DFT results

| compound | theory | remark | low-frequency dielectric constant |
|---|---|---|---|
| melt-quenched amorphous ZrHfON (18.8 at.% Zr, 18.1 at.% Hf, 41.6 at.% O and 21.5 at.% N) | r2SCAN meta-GGA | a learned potential made the glass | 27.525 |
| amorphous Zn64Ga31In5 oxide | r2SCAN meta-GGA | a learned potential made the glass | 12.715 |
| amorphous Ti79Ta21 oxide | r2SCAN meta-GGA | a learned potential made the glass | 29.989 |
| amorphous Sn68Ga32 oxide | r2SCAN meta-GGA | a learned potential made the glass | 13.277 |
| melt-quenched amorphous hafnium silicon zirconium oxide (Hf$_{0.42}$Si$_{0.31}$Zr$_{0.27}$O$_{2}$) | r2SCAN meta-GGA | a learned potential made the glass | 14.027 |
| amorphous Al38La34Hf28 oxynitride with 9% N | r2SCAN meta-GGA | a learned potential made the glass | 17.654 |
| melt-quenched amorphous barium zinc silicon oxide (Zn/(Ba+Zn+Si) = 0.32, Si/(Ba+Zn+Si) = 0.23) | r2SCAN meta-GGA | a learned potential made the glass | 13.489 |
| melt-quenched amorphous tantalum aluminum oxide (Ta$_{0.84}$Al$_{0.16}$O$_{2.34}$) | r2SCAN meta-GGA | a learned potential made the glass | 15.792 |